Within GGA-PBEsol, a (11-20)-oriented trigonal ordered In0.5Ga1.5NAs surface (No. 156) (d_slab = 9.1 Å) is found to have a VBM depth below vacuum of 4.6 eV.
Within HSE, a (100)-oriented tetragonal Ba-Ni-Ga compound BaNiGa3 surface (No. 107) (d_slab = 11.0 Å) (remark: doubtful: it includes the strain energy of another functional's geometry) is found to have a surface energy σ of 0.8 J m⁻².
Br substituting for Se (site 2 of 3) in HfSn3S5Se3 (Cm) (1 in 6) was studied in HSE (remark: doubtful: it includes the strain energy of another functional's geometry), where its substitutional energy equals -0.1 eV.
a (100)-oriented orthorhombic ordered Mg0.2Zn0.8S0.8Se0.2 surface (No. 44) (d_slab = 5.8 Å) was studied in HSE, where its theoretical band gap Eg equals 3.1 eV.
Within MS-B86bl, P substituting for C in NaCN4H3O (Pmma) (1 in 4) is found to have a theoretical electronic gap between occupied and empty levels of 1.093 eV.
InAl3B4As8 (Cm) was studied in r²SCAN+SOC, where its density of states within about 0.4 eV of the Fermi energy equals 0.055 states/eV per atom.
Within GGA-PBEsol, orthorhombic Zr-Pt-Ni compound Zr2PtNi (No. 31) is found to have a B0 of 164 GPa.
Within HSE12, hexagonal manganese molybdenum phosphide MnMoP2 (No. 194) is found to have a density of states within about 0.2 eV of the Fermi energy of 0.258 states/eV per atom, a spin polarization ratio near the Fermi energy of -50.91 % and a largest local magnetic moment (spin contribution) of 2.991 Bohr magnetons.
Within r²SCAN, a (100)-oriented orthorhombic Pd-Pt-Sn compound Pd2PtSn2 surface (No. 36) (d_slab = 6.5 Å) (remark: doubtful) is found to have a density of states within about 0.2 eV of the Fermi energy of 0.373 states/eV per atom.
Within vdW-DF3-opt1, hexagonal hafnium zinc gallium nitride Hf4ZnGaN2 (No. 187) is found to have a density of states within about 0.4 eV of the Fermi energy of 0.325 states/eV per atom.
a (100)-oriented tetragonal iridium nickel oxide Ir2NiO6 surface (No. 136) (d_slab = 6.6 Å) was studied in DFT-LDA (remark: doubtful: it includes the strain energy of another functional's geometry), where its surface energy σ equals 2.4 J m⁻².
Within r²SCAN, triclinic ordered Cu2HgGeTe3.5S0.5 (No. 1) is found to have a volume per atom of 28 A^3/atom.